Relaxed structures from a DFT study of Ir(C2H4)2Cp adsorbed on Ir(211) precovered with 7.7 NH per nm²

They can include metastable forms and reference structures, such as a clean host or a free molecule. Learned potentials proposed many of the starting structures, and made any amorphous part.

A slab (C9H27Ir121N14), relaxed in rev-vdW-DF2 with the first 60 atoms held:
171
Lattice="13.643 0 0 -2.7286 13.3674 0 0 0 30" pbc="T T F"
Ir 6.822 0 6
Ir -0.273 1.337 6
Ir 6.276 2.674 6
Ir -0.819 4.01 6
Ir 5.73 5.347 6
Ir -1.364 6.684 6
Ir 5.184 8.02 6
Ir -1.91 9.357 6
Ir 4.639 10.694 6
Ir -2.456 12.031 6
Ir 2.183 0.446 6.788
Ir 8.732 1.782 6.788
Ir 1.637 3.119 6.788
Ir 8.186 4.456 6.788
Ir 1.091 5.792 6.788
Ir 7.64 7.129 6.788
Ir 0.546 8.466 6.788
Ir 7.094 9.803 6.788
Ir 0 11.139 6.788
Ir 6.549 12.476 6.788
Ir 11.187 0.891 7.575
Ir 4.093 2.228 7.575
Ir 10.642 3.565 7.575
Ir 3.547 4.901 7.575
Ir 10.096 6.238 7.575
Ir 3.002 7.575 7.575
Ir 9.55 8.912 7.575
Ir 2.456 10.248 7.575
Ir 9.004 11.585 7.575
Ir 1.91 12.922 7.575
Ir 0 0 8.363
Ir 6.549 1.337 8.363
Ir -0.546 2.674 8.363
Ir 6.003 4.01 8.363
Ir -1.091 5.347 8.363
Ir 5.457 6.684 8.363
Ir -1.637 8.02 8.363
Ir 4.912 9.357 8.363
Ir -2.183 10.694 8.363
Ir 4.366 12.031 8.363
Ir 9.004 0.446 9.151
Ir 1.91 1.782 9.151
Ir 8.459 3.119 9.151
Ir 1.364 4.456 9.151
Ir 7.913 5.792 9.151
Ir 0.819 7.129 9.151
Ir 7.367 8.466 9.151
Ir 0.273 9.803 9.151
Ir 6.822 11.139 9.151
Ir -0.273 12.476 9.151
Ir 4.366 0.891 9.938
Ir 10.914 2.228 9.938
Ir 3.82 3.565 9.938
Ir 10.369 4.901 9.938
Ir 3.274 6.238 9.938
Ir 9.823 7.575 9.938
Ir 2.729 8.912 9.938
Ir 9.277 10.248 9.938
Ir 2.183 11.585 9.938
Ir 8.732 12.922 9.938
Ir 13.357 1.334 10.71
Ir 6.26 2.669 10.703
Ir 12.816 3.995 10.687
Ir 5.717 5.338 10.713
Ir 12.269 6.683 10.728
Ir 5.181 8.014 10.698
Ir 11.714 9.344 10.703
Ir 4.619 10.694 10.712
Ir 11.173 12.033 10.701
Ir 4.075 13.357 10.712
Ir 6.551 12.482 11.439
Ir 2.17 0.438 11.47
Ir 8.706 1.767 11.501
Ir 1.629 3.12 11.477
Ir 8.17 4.442 11.48
Ir 1.066 5.785 11.485
Ir 7.641 7.117 11.48
Ir 0.526 8.456 11.503
Ir 7.078 9.774 11.539
Ir -0.026 11.139 11.479
Ir 11.195 0.891 12.268
Ir 4.078 2.235 12.283
Ir 10.643 3.564 12.27
Ir 3.53 4.901 12.299
Ir 10.073 6.245 12.308
Ir 2.989 7.563 12.284
Ir 9.585 8.901 12.295
Ir 2.468 10.238 12.284
Ir 8.994 11.601 12.28
Ir 1.896 12.91 12.286
Ir 6.483 1.307 13.037
Ir 13.602 0.007 13.147
Ir 13.08 2.716 13.056
Ir 5.933 3.973 13.117
Ir -1.066 5.324 13.104
Ir 5.384 6.676 13.113
Ir 4.872 9.348 13.055
Ir 11.437 10.65 13.059
Ir 4.295 12.013 13.142
Ir 11.991 8.029 13.184
Ir 1.919 1.805 13.777
Ir 0.796 7.127 13.799
Ir 0.249 9.808 13.812
Ir 6.785 11.176 13.786
Ir 8.914 0.411 13.948
Ir 8.467 3.07 13.884
Ir 1.311 4.427 13.895
Ir 7.989 5.789 13.892
Ir 7.339 8.514 13.919
Ir -0.344 12.451 13.938
Ir 10.912 2.247 14.581
Ir 10.479 4.858 14.618
Ir 9.215 10.347 14.574
Ir 4.449 0.962 14.707
Ir 3.802 3.521 14.689
Ir 3.232 6.242 14.688
N 6.538 6.896 14.737
Ir 2.742 8.823 14.686
Ir 2.178 11.617 14.749
Ir 8.803 12.912 14.708
N 1.06 0.338 14.812
N 7.077 4.202 14.752
N 5.383 12.158 14.827
Ir 10.124 7.913 15.236
N 0.271 11.139 15.342
N 9.049 1.837 15.372
Ir -1.297 6.49 15.409
N 8.394 8.872 15.626
H 0.612 0.366 15.738
H 6.67 4.182 15.697
H 6.165 6.739 15.683
H -1.89 9.917 15.785
H 4.955 12.059 15.757
N 11.868 1.101 15.881
H -0.133 3.463 15.923
C 0.645 4.241 15.927
N 4.204 5.024 15.913
N 3.094 10.293 15.894
N 2.559 13.12 16.005
N 3.962 2.207 16.146
N 2.89 7.52 16.145
N 9.125 11.602 16.151
H 8.671 1.773 16.326
H -0.109 11.037 16.294
H -0.02 8.588 16.414
C 11.486 9.062 16.418
H 1.529 3.833 16.453
H 7.976 9.074 16.546
C 0.167 5.495 16.613
C -0.992 8.17 16.713
H 10.003 11.724 16.685
C 10.408 4.689 16.775
H 0.979 6.216 16.794
H 11.527 1.014 16.851
H 4.641 2.38 16.906
H 3.845 4.954 16.878
H 3.598 7.66 16.884
H 2.895 10.216 16.902
H 2.098 13.085 16.929
H 10.951 3.787 17.078
C 8.994 4.828 17.142
C 11.048 6.006 17.1
H 8.29 3.995 17.194
C 9.887 6.978 17.173
C 8.688 6.139 17.342
H 10.932 9.413 17.305
H -0.294 5.235 17.582
H 7.695 6.527 17.582
H -0.94 7.821 17.754
H 9.975 7.794 17.901
H 11.675 5.999 18.005

A slab (C9H27Ir121N14), relaxed in rev-vdW-DF2 with the first 60 atoms held:
171
Lattice="13.643 0 0 -2.7286 13.3674 0 0 0 30" pbc="T T F"
Ir 6.822 0 6
Ir -0.273 1.337 6
Ir 6.276 2.674 6
Ir -0.819 4.01 6
Ir 5.73 5.347 6
Ir -1.364 6.684 6
Ir 5.184 8.02 6
Ir -1.91 9.357 6
Ir 4.639 10.694 6
Ir -2.456 12.031 6
Ir 2.183 0.446 6.788
Ir 8.732 1.782 6.788
Ir 1.637 3.119 6.788
Ir 8.186 4.456 6.788
Ir 1.091 5.792 6.788
Ir 7.64 7.129 6.788
Ir 0.546 8.466 6.788
Ir 7.094 9.803 6.788
Ir 0 11.139 6.788
Ir 6.549 12.476 6.788
Ir 11.187 0.891 7.575
Ir 4.093 2.228 7.575
Ir 10.642 3.565 7.575
Ir 3.547 4.901 7.575
Ir 10.096 6.238 7.575
Ir 3.002 7.575 7.575
Ir 9.55 8.912 7.575
Ir 2.456 10.248 7.575
Ir 9.004 11.585 7.575
Ir 1.91 12.922 7.575
Ir 0 0 8.363
Ir 6.549 1.337 8.363
Ir -0.546 2.674 8.363
Ir 6.003 4.01 8.363
Ir -1.091 5.347 8.363
Ir 5.457 6.684 8.363
Ir -1.637 8.02 8.363
Ir 4.912 9.357 8.363
Ir -2.183 10.694 8.363
Ir 4.366 12.031 8.363
Ir 9.004 0.446 9.151
Ir 1.91 1.782 9.151
Ir 8.459 3.119 9.151
Ir 1.364 4.456 9.151
Ir 7.913 5.792 9.151
Ir 0.819 7.129 9.151
Ir 7.367 8.466 9.151
Ir 0.273 9.803 9.151
Ir 6.822 11.139 9.151
Ir -0.273 12.476 9.151
Ir 4.366 0.891 9.938
Ir 10.914 2.228 9.938
Ir 3.82 3.565 9.938
Ir 10.369 4.901 9.938
Ir 3.274 6.238 9.938
Ir 9.823 7.575 9.938
Ir 2.729 8.912 9.938
Ir 9.277 10.248 9.938
Ir 2.183 11.585 9.938
Ir 8.732 12.922 9.938
Ir 6.804 0 10.691
Ir 13.35 1.342 10.705
Ir 6.26 2.671 10.72
Ir 12.814 4.008 10.719
Ir 5.712 5.342 10.712
Ir 12.264 6.675 10.706
Ir 5.174 8.011 10.711
Ir 11.714 9.362 10.704
Ir 4.611 10.69 10.715
Ir 11.177 12.026 10.712
Ir 8.177 4.452 11.435
Ir 7.072 9.801 11.45
Ir -0.004 11.135 11.45
Ir 2.163 0.439 11.492
Ir 8.702 1.775 11.507
Ir 1.633 3.121 11.457
Ir 1.08 5.788 11.464
Ir 7.612 7.151 11.548
Ir 0.515 8.463 11.478
Ir 6.522 12.474 11.499
Ir 11.205 0.896 12.253
Ir 4.089 2.231 12.285
Ir 10.636 3.565 12.311
Ir 3.523 4.895 12.326
Ir 10.087 6.241 12.295
Ir 2.991 7.573 12.309
Ir 9.57 8.921 12.268
Ir 2.446 10.229 12.28
Ir 9.001 11.589 12.296
Ir 1.911 12.922 12.27
Ir 13.617 -0.001 13.071
Ir 6.547 1.29 13.088
Ir 12.495 5.363 13.144
Ir 5.431 6.668 13.069
Ir 11.982 8.04 13.075
Ir 4.855 9.336 13.126
Ir 4.343 12.062 13.087
Ir 13.045 2.644 13.16
Ir 5.943 3.975 13.191
Ir 11.403 10.703 13.168
Ir 8.982 0.418 13.845
Ir 1.895 1.759 13.822
Ir 8.422 3.117 13.81
Ir 7.882 5.743 13.814
Ir 0.804 7.183 13.809
Ir 0.258 9.772 13.824
Ir 6.759 11.122 13.805
Ir 1.373 4.471 13.917
Ir -0.229 12.54 13.853
Ir 7.359 8.384 13.978
Ir 4.389 0.81 14.633
Ir 10.838 2.202 14.624
Ir 9.837 7.558 14.637
Ir 2.212 11.652 14.604
Ir 3.822 3.586 14.726
Ir 10.437 4.859 14.735
Ir 3.385 6.194 14.737
Ir 2.671 8.926 14.708
Ir 9.273 10.253 14.682
Ir 8.715 12.929 14.66
N 0.545 2.836 14.811
N 7.09 4.206 14.846
N -0.012 5.671 14.798
N 5.94 9.571 14.789
N -1.046 10.96 14.79
N 10.026 0.651 15.598
H -0.407 5.576 15.741
N 8.523 8.672 15.658
H 5.541 9.438 15.727
H -1.42 10.913 15.744
H 0.138 2.793 15.754
H 6.73 4.094 15.8
N 4.49 2.177 15.926
N 3.566 7.703 15.935
N 10.444 6.334 15.99
N 2.621 10.413 15.98
N 9.327 11.678 16.012
N 11.129 3.526 16.051
N 3.554 4.886 16.204
H 4.622 12.535 16.167
H 9.671 0.61 16.573
H 8.213 8.561 16.631
H 7.035 1.857 16.794
H 4.579 2.216 16.947
H 10.629 3.423 16.947
H 4.336 5.026 16.867
H 3.081 10.483 16.896
H 10.307 6.323 17.007
H 3.445 7.669 16.955
H 8.986 11.621 16.981
H 8.565 2.755 17.219
H 6.844 11.467 17.23
C 4.774 12.295 17.22
C 7.736 2.143 17.586
C 5.949 11.736 17.788
H 2.806 12.887 18.134
C 3.814 12.501 18.277
Ir 8.282 0.438 18.737
H 11.02 0.813 18.71
H 10.177 2.434 18.746
C 7.284 2.285 18.943
C 10.153 1.384 19.058
H 6.222 2.164 19.183
C 5.744 11.634 19.207
C 4.399 12.062 19.509
H 7.793 3.002 19.596
H 6.461 11.242 19.925
C 9.54 1.071 20.319
H 3.919 12.039 20.483
H 9.921 0.227 20.901
H 9.132 1.874 20.937

A slab (C9H27Ir121N14), relaxed in rev-vdW-DF2 with the first 60 atoms held:
171
Lattice="13.643 0 0 -2.7286 13.3674 0 0 0 30" pbc="T T F"
Ir 6.822 0 6
Ir -0.273 1.337 6
Ir 6.276 2.674 6
Ir -0.819 4.01 6
Ir 5.73 5.347 6
Ir -1.364 6.684 6
Ir 5.184 8.02 6
Ir -1.91 9.357 6
Ir 4.639 10.694 6
Ir -2.456 12.031 6
Ir 2.183 0.446 6.788
Ir 8.732 1.782 6.788
Ir 1.637 3.119 6.788
Ir 8.186 4.456 6.788
Ir 1.091 5.792 6.788
Ir 7.64 7.129 6.788
Ir 0.546 8.466 6.788
Ir 7.094 9.803 6.788
Ir 0 11.139 6.788
Ir 6.549 12.476 6.788
Ir 11.187 0.891 7.575
Ir 4.093 2.228 7.575
Ir 10.642 3.565 7.575
Ir 3.547 4.901 7.575
Ir 10.096 6.238 7.575
Ir 3.002 7.575 7.575
Ir 9.55 8.912 7.575
Ir 2.456 10.248 7.575
Ir 9.004 11.585 7.575
Ir 1.91 12.922 7.575
Ir 0 0 8.363
Ir 6.549 1.337 8.363
Ir -0.546 2.674 8.363
Ir 6.003 4.01 8.363
Ir -1.091 5.347 8.363
Ir 5.457 6.684 8.363
Ir -1.637 8.02 8.363
Ir 4.912 9.357 8.363
Ir -2.183 10.694 8.363
Ir 4.366 12.031 8.363
Ir 9.004 0.446 9.151
Ir 1.91 1.782 9.151
Ir 8.459 3.119 9.151
Ir 1.364 4.456 9.151
Ir 7.913 5.792 9.151
Ir 0.819 7.129 9.151
Ir 7.367 8.466 9.151
Ir 0.273 9.803 9.151
Ir 6.822 11.139 9.151
Ir -0.273 12.476 9.151
Ir 4.366 0.891 9.938
Ir 10.914 2.228 9.938
Ir 3.82 3.565 9.938
Ir 10.369 4.901 9.938
Ir 3.274 6.238 9.938
Ir 9.823 7.575 9.938
Ir 2.729 8.912 9.938
Ir 9.277 10.248 9.938
Ir 2.183 11.585 9.938
Ir 8.732 12.922 9.938
Ir 13.348 1.341 10.705
Ir 6.26 2.673 10.718
Ir 12.815 4.012 10.721
Ir 5.712 5.343 10.708
Ir 12.255 6.674 10.707
Ir 5.167 8.018 10.712
Ir 11.711 9.358 10.709
Ir 4.614 10.691 10.72
Ir 11.174 12.026 10.709
Ir 4.076 13.364 10.694
Ir 8.173 4.45 11.441
Ir 7.077 9.801 11.437
Ir 2.164 0.439 11.493
Ir 8.701 1.772 11.499
Ir 1.631 3.121 11.454
Ir 1.079 5.789 11.464
Ir 7.615 7.129 11.502
Ir 0.508 8.462 11.486
Ir -0.015 11.132 11.456
Ir 6.527 12.472 11.515
Ir 11.204 0.896 12.255
Ir 4.085 2.23 12.282
Ir 10.641 3.561 12.3
Ir 3.523 4.895 12.324
Ir 10.082 6.243 12.302
Ir 2.992 7.578 12.311
Ir 9.546 8.919 12.32
Ir 2.455 10.228 12.283
Ir 8.996 11.583 12.306
Ir 1.917 12.922 12.273
Ir 6.549 1.296 13.087
Ir 13.047 2.645 13.149
Ir 5.432 6.669 13.059
Ir 11.983 8.024 13.068
Ir 4.346 12.059 13.089
Ir 10.888 13.364 13.066
Ir 5.936 3.986 13.183
Ir 12.483 5.354 13.159
Ir 4.872 9.344 13.175
Ir 11.407 10.699 13.157
Ir 8.975 0.444 13.846
Ir 1.894 1.757 13.821
Ir 8.402 3.119 13.807
Ir 7.908 5.814 13.811
Ir 0.803 7.173 13.812
Ir 7.358 8.444 13.822
Ir 0.273 9.767 13.826
Ir 6.791 11.096 13.811
Ir 1.375 4.467 13.912
Ir -0.226 12.542 13.857
Ir 4.389 0.813 14.631
Ir 10.842 2.226 14.617
Ir 2.212 11.656 14.606
Ir 3.829 3.582 14.724
Ir 10.391 4.894 14.729
Ir 3.389 6.186 14.732
Ir 9.818 7.483 14.722
Ir 2.678 8.931 14.711
Ir 9.32 10.292 14.729
Ir 8.672 12.955 14.652
N 0.542 2.835 14.803
N 7.104 4.268 14.817
N -0.011 5.656 14.803
N 6.014 9.543 14.84
N -1.037 10.952 14.78
N 10.009 0.694 15.601
H 0.122 2.802 15.742
H -1.413 10.889 15.732
H 6.767 4.178 15.782
H -0.383 5.524 15.751
H 5.637 9.43 15.788
N 4.499 2.177 15.924
N 3.522 7.686 15.929
N 9.978 8.949 15.943
N 11.233 3.598 15.985
N 2.648 10.426 15.979
N 9.34 11.765 16.001
N 3.578 4.882 16.204
N 9.99 6.159 16.173
H 4.741 12.467 16.16
H 9.654 0.637 16.577
H 7.072 1.834 16.759
H 4.638 2.229 16.938
H 10.803 3.528 16.92
H 4.373 5.025 16.851
H 10.687 6.32 16.919
H 3.135 10.502 16.88
H 3.528 7.683 16.956
H 10.049 8.943 16.966
H 9.238 11.751 17.023
H 8.581 2.765 17.196
C 4.87 12.256 17.223
H 6.947 11.44 17.31
C 7.759 2.138 17.556
C 6.035 11.719 17.834
H 2.879 12.864 18.074
C 3.885 12.489 18.252
Ir 8.327 0.447 18.721
H 11.062 0.828 18.687
H 10.216 2.449 18.672
C 7.293 2.279 18.907
C 10.194 1.409 19.017
H 6.233 2.134 19.142
C 5.794 11.652 19.25
C 4.442 12.081 19.51
H 7.783 3.011 19.558
H 6.496 11.282 19.994
C 9.58 1.132 20.286
H 3.938 12.079 20.472
H 9.962 0.307 20.895
H 9.167 1.953 20.877

A slab (C9H27Ir121N14), relaxed in rev-vdW-DF2 with the first 60 atoms held:
171
Lattice="13.643 0 0 -2.7286 13.3674 0 0 0 30" pbc="T T F"
Ir 6.822 0 6
Ir -0.273 1.337 6
Ir 6.276 2.674 6
Ir -0.819 4.01 6
Ir 5.73 5.347 6
Ir -1.364 6.684 6
Ir 5.184 8.02 6
Ir -1.91 9.357 6
Ir 4.639 10.694 6
Ir -2.456 12.031 6
Ir 2.183 0.446 6.788
Ir 8.732 1.782 6.788
Ir 1.637 3.119 6.788
Ir 8.186 4.456 6.788
Ir 1.091 5.792 6.788
Ir 7.64 7.129 6.788
Ir 0.546 8.466 6.788
Ir 7.094 9.803 6.788
Ir 0 11.139 6.788
Ir 6.549 12.476 6.788
Ir 11.187 0.891 7.575
Ir 4.093 2.228 7.575
Ir 10.642 3.565 7.575
Ir 3.547 4.901 7.575
Ir 10.096 6.238 7.575
Ir 3.002 7.575 7.575
Ir 9.55 8.912 7.575
Ir 2.456 10.248 7.575
Ir 9.004 11.585 7.575
Ir 1.91 12.922 7.575
Ir 0 0 8.363
Ir 6.549 1.337 8.363
Ir -0.546 2.674 8.363
Ir 6.003 4.01 8.363
Ir -1.091 5.347 8.363
Ir 5.457 6.684 8.363
Ir -1.637 8.02 8.363
Ir 4.912 9.357 8.363
Ir -2.183 10.694 8.363
Ir 4.366 12.031 8.363
Ir 9.004 0.446 9.151
Ir 1.91 1.782 9.151
Ir 8.459 3.119 9.151
Ir 1.364 4.456 9.151
Ir 7.913 5.792 9.151
Ir 0.819 7.129 9.151
Ir 7.367 8.466 9.151
Ir 0.273 9.803 9.151
Ir 6.822 11.139 9.151
Ir -0.273 12.476 9.151
Ir 4.366 0.891 9.938
Ir 10.914 2.228 9.938
Ir 3.82 3.565 9.938
Ir 10.369 4.901 9.938
Ir 3.274 6.238 9.938
Ir 9.823 7.575 9.938
Ir 2.729 8.912 9.938
Ir 9.277 10.248 9.938
Ir 2.183 11.585 9.938
Ir 8.732 12.922 9.938
Ir 13.348 1.341 10.706
Ir 6.26 2.673 10.718
Ir 12.815 4.012 10.721
Ir 5.712 5.343 10.708
Ir 12.255 6.674 10.707
Ir 5.167 8.018 10.712
Ir 11.711 9.358 10.709
Ir 4.614 10.691 10.72
Ir 11.174 12.026 10.71
Ir 4.075 13.364 10.694
Ir 8.173 4.451 11.441
Ir 7.076 9.802 11.437
Ir 2.163 0.439 11.494
Ir 8.701 1.772 11.498
Ir 1.631 3.122 11.454
Ir 1.079 5.79 11.464
Ir 7.614 7.129 11.502
Ir 0.508 8.462 11.486
Ir -0.015 11.132 11.456
Ir 6.527 12.473 11.516
Ir 11.204 0.896 12.256
Ir 4.084 2.231 12.281
Ir 10.641 3.561 12.3
Ir 3.522 4.895 12.324
Ir 10.082 6.244 12.301
Ir 2.992 7.579 12.311
Ir 9.545 8.919 12.32
Ir 2.455 10.228 12.283
Ir 8.996 11.583 12.307
Ir 1.917 12.923 12.273
Ir 6.548 1.296 13.087
Ir 13.047 2.646 13.148
Ir 5.431 6.67 13.059
Ir 11.982 8.025 13.068
Ir 4.346 12.06 13.088
Ir 10.887 13.364 13.067
Ir 5.935 3.987 13.182
Ir 12.482 5.354 13.159
Ir 4.872 9.345 13.175
Ir 11.406 10.699 13.157
Ir 8.974 0.446 13.846
Ir 1.894 1.758 13.82
Ir 8.402 3.121 13.806
Ir 7.909 5.816 13.81
Ir 0.803 7.173 13.812
Ir 7.357 8.445 13.822
Ir 0.273 9.768 13.826
Ir 6.791 11.097 13.811
Ir 1.375 4.468 13.912
Ir -0.227 12.541 13.856
Ir 4.388 0.813 14.629
Ir 10.842 2.228 14.616
Ir 2.212 11.656 14.605
Ir 3.828 3.582 14.723
Ir 10.39 4.895 14.73
Ir 3.39 6.186 14.732
Ir 9.818 7.484 14.722
Ir 2.679 8.932 14.712
Ir 9.319 10.292 14.73
Ir 8.668 12.956 14.655
N 0.542 2.835 14.803
N 7.104 4.272 14.814
N -0.011 5.657 14.803
N 6.013 9.544 14.841
N -1.038 10.951 14.78
N 10.006 0.699 15.603
H 0.122 2.802 15.742
H -1.413 10.887 15.732
H 6.768 4.183 15.78
H -0.384 5.525 15.751
H 5.636 9.43 15.789
N 4.497 2.177 15.923
N 3.523 7.687 15.929
N 9.979 8.95 15.943
N 11.234 3.599 15.984
N 2.654 10.429 15.979
N 9.33 11.762 16.004
N 3.582 4.883 16.203
N 9.987 6.159 16.174
H 4.701 12.547 16.155
H 9.645 0.653 16.577
H 7.064 1.92 16.67
H 4.378 5.026 16.849
H 4.649 2.234 16.935
H 10.807 3.528 16.92
H 10.684 6.32 16.919
H 3.154 10.511 16.874
H 3.531 7.684 16.956
H 10.043 8.942 16.967
H 9.226 11.745 17.026
H 8.561 2.852 17.144
C 4.805 12.355 17.224
H 6.881 11.543 17.376
C 7.722 2.239 17.485
C 5.956 11.832 17.873
H 2.794 12.975 18.014
C 3.796 12.606 18.224
Ir 8.234 0.573 18.709
H 10.122 2.576 18.693
H 10.968 0.956 18.763
C 7.205 2.414 18.814
H 6.135 2.282 19.011
C 10.089 1.541 19.053
C 5.682 11.792 19.283
H 7.673 3.159 19.466
C 4.324 12.225 19.502
H 6.365 11.436 20.051
C 9.433 1.283 20.305
H 3.798 12.242 20.452
H 9.794 0.468 20.938
H 9 2.112 20.869

A slab (C9H27Ir121N14), relaxed in rev-vdW-DF2 with the first 60 atoms held:
171
Lattice="13.643 0 0 -2.7286 13.3674 0 0 0 30" pbc="T T F"
Ir 6.822 0 6
Ir -0.273 1.337 6
Ir 6.276 2.674 6
Ir -0.819 4.01 6
Ir 5.73 5.347 6
Ir -1.364 6.684 6
Ir 5.184 8.02 6
Ir -1.91 9.357 6
Ir 4.639 10.694 6
Ir -2.456 12.031 6
Ir 2.183 0.446 6.788
Ir 8.732 1.782 6.788
Ir 1.637 3.119 6.788
Ir 8.186 4.456 6.788
Ir 1.091 5.792 6.788
Ir 7.64 7.129 6.788
Ir 0.546 8.466 6.788
Ir 7.094 9.803 6.788
Ir 0 11.139 6.788
Ir 6.549 12.476 6.788
Ir 11.187 0.891 7.575
Ir 4.093 2.228 7.575
Ir 10.642 3.565 7.575
Ir 3.547 4.901 7.575
Ir 10.096 6.238 7.575
Ir 3.002 7.575 7.575
Ir 9.55 8.912 7.575
Ir 2.456 10.248 7.575
Ir 9.004 11.585 7.575
Ir 1.91 12.922 7.575
Ir 0 0 8.363
Ir 6.549 1.337 8.363
Ir -0.546 2.674 8.363
Ir 6.003 4.01 8.363
Ir -1.091 5.347 8.363
Ir 5.457 6.684 8.363
Ir -1.637 8.02 8.363
Ir 4.912 9.357 8.363
Ir -2.183 10.694 8.363
Ir 4.366 12.031 8.363
Ir 9.004 0.446 9.151
Ir 1.91 1.782 9.151
Ir 8.459 3.119 9.151
Ir 1.364 4.456 9.151
Ir 7.913 5.792 9.151
Ir 0.819 7.129 9.151
Ir 7.367 8.466 9.151
Ir 0.273 9.803 9.151
Ir 6.822 11.139 9.151
Ir -0.273 12.476 9.151
Ir 4.366 0.891 9.938
Ir 10.914 2.228 9.938
Ir 3.82 3.565 9.938
Ir 10.369 4.901 9.938
Ir 3.274 6.238 9.938
Ir 9.823 7.575 9.938
Ir 2.729 8.912 9.938
Ir 9.277 10.248 9.938
Ir 2.183 11.585 9.938
Ir 8.732 12.922 9.938
Ir 13.352 1.334 10.721
Ir 6.264 2.671 10.695
Ir 12.818 4.003 10.72
Ir 5.717 5.349 10.695
Ir 12.275 6.674 10.71
Ir 5.172 8.012 10.709
Ir 11.718 9.358 10.706
Ir 4.62 10.679 10.704
Ir 11.18 12.033 10.718
Ir 4.077 13.364 10.681
Ir 2.192 0.455 11.459
Ir 8.709 1.77 11.481
Ir 1.65 3.114 11.464
Ir 8.178 4.452 11.48
Ir 1.098 5.786 11.45
Ir 7.636 7.128 11.453
Ir 0.53 8.457 11.45
Ir 7.074 9.801 11.475
Ir -0.007 11.148 11.462
Ir 6.521 12.463 11.465
Ir 11.186 0.9 12.302
Ir 4.085 2.23 12.306
Ir 10.636 3.571 12.337
Ir 3.544 4.878 12.324
Ir 10.099 6.218 12.335
Ir 2.981 7.581 12.298
Ir 9.505 8.906 12.311
Ir 2.419 10.225 12.27
Ir 8.998 11.573 12.278
Ir 1.899 12.941 12.331
Ir 4.325 12.057 13.027
Ir 6.555 1.333 13.078
Ir 13.017 2.654 13.136
Ir 6.032 3.967 13.085
Ir 12.496 5.321 13.103
Ir 5.429 6.642 13.113
Ir 11.927 8.004 13.076
Ir 4.84 9.358 13.114
Ir 11.388 10.686 13.116
Ir 10.819 13.349 13.113
Ir 8.948 0.404 13.8
Ir 8.434 3.126 13.762
Ir 7.901 5.768 13.794
Ir 0.839 7.122 13.928
Ir 7.37 8.462 13.922
Ir 0.305 9.789 13.887
Ir 6.726 11.133 13.906
Ir -0.168 12.492 13.948
Ir 1.937 1.78 13.982
Ir 1.442 4.476 13.961
Ir 10.75 2.168 14.631
Ir 3.28 6.266 14.605
Ir 2.287 11.576 14.588
Ir 8.633 12.942 14.636
N 1.04 0.164 14.745
Ir 9.793 7.671 14.669
N -0.599 8.226 14.726
Ir 2.781 8.905 14.741
Ir 9.319 10.207 14.718
Ir 4.623 0.816 14.768
N 0.492 2.906 14.774
Ir 4.049 3.749 14.773
Ir 10.278 4.822 14.815
N -0.053 5.546 14.768
N 6.546 6.827 14.795
N 5.927 9.552 14.794
N -1.094 10.918 14.75
N 6.739 12.55 15.333
N 3.261 2.076 15.495
Ir 6.653 2.661 15.558
H 0.662 0.031 15.694
H 0.167 2.841 15.746
H -0.45 5.529 15.715
H 6.091 6.807 15.719
H -1.013 8.105 15.66
H 5.519 9.405 15.726
H -1.487 10.844 15.697
N 10.837 6.475 15.783
N 9.556 11.778 15.916
N 3.651 7.581 16.01
N 2.798 10.406 15.991
N 9.621 8.933 16.246
H 6.327 12.433 16.268
H 2.977 2.016 16.486
C 9.658 1.968 16.514
H 7.293 0.346 16.642
C 9.275 4.293 16.65
C 10.936 2.592 16.733
C 8.533 2.97 16.679
H 8.721 8.756 16.73
C 5.152 0.519 16.813
H 9.486 0.936 16.803
C 10.694 4.039 16.808
C 4.5 4.221 16.808
H 6.535 4.975 16.784
H 10.661 6.556 16.798
C 6.529 1.079 16.946
H 3.179 7.469 16.921
H 3.226 10.494 16.921
H 9.215 11.662 16.883
C 5.977 4.046 16.985
H 4.157 5.242 17.028
H 8.794 5.179 17.071
H 2.347 12.815 17.05
H 11.793 2.11 17.21
H 11.39 4.697 17.333
H 4.43 1.062 17.448
H 3.927 3.526 17.448
H 8.155 2.859 17.715
H 6.752 1.456 17.962
H 6.247 3.682 17.995
